Calculated properties

According to DFT-r2SCAN, an O atom (of a hydroxyl; neighbours Zn at 2.03 Å (which has 4 O), Zn at 2.07 Å (4 O), In at 2.33 Å (6 O); H at 0.965 Å; 0.97 Å from the defect) at interstitial H (charge +1; as a hydroxyl; nearest metals Zn at 2.6 Å, Zn at 2.6 Å, Zn at 2.7 Å, In at 2.9 Å and Ga at 3.1 Å) in a-InGaZnO₄ model prepared by cooling at 270 K/ps (remark: not checked against measurements; a learned potential made the glass; without the cell's charged background, about 0.2 eV higher per unit of positive charge; with the core hole its sign may differ) has a ΔE_B(O 1s, initial state) with respect to the pristine-film O average of 0.87 eV and a ΔE_B(O 1s, initial state) with respect to the same site in the defect-free cell of 0.92 eV.